Bi2GaSbTe6 [#8]; MACE-MPA-0 (machine-learned potential) (remark: doubtful: the cell and its end members may not have kept one structure); energy of mixing from BiSbTe3 and BiGaTe3 in the C2/m structure 13.16 meV/atom